Calculated properties

At the BEEF-vdW level, Sr2Ag2AsSb [Amm2] shows an electronic density of states near the Fermi level (within about 0.4 eV) of 0.078 states/eV per atom. According to HSE06, ScRhGe(010) surface [Pnma, orthorhombic] (slab thickness = 8.2 Å) (remark: doubtful: it includes the strain energy of another functional's geometry) has a surface energy σ of 1.93 J/m2. According to HSE06, the (100) surface of MgMnSi [P4/nmm] (9.5 Å film) (remark: doubtful) has a WF of 4.03 eV. At the r2SCAN level, a neutral In vacancy (site 5 of 6) in In2PSb [P3m1] (36-atom cell) (remark: doubtful) shows a total magnetization of the cell of 0.033 μB and a max. atomic spin moment m_s of 0.004 μB.